{"formula": "O1 Te1 Zr1", "sg": "P4/nmm", "xc": "r2SCAN+rVV10, quasi-harmonic to first order", "thermal expansion along c at 300 K by r2SCAN [10⁻⁶/K]": 14.9}